Calculations on ZrTe2S (space group P21/m) (on the lattice of TiTe2S) with r2SCAN+D3(BJ)-ATM yield a D(E) averaged from about 0.2 eV below to about 0.2 eV above EF of 0.196 states/eV per atom.

Calculations on Y3AsBi2 (space group P-3m1, trigonal) (fixed Y3PBi2 cell) with HSE06 yield a D(E) averaged from about 0.2 eV below to about 0.2 eV above EF of 0.126 states/eV per atom.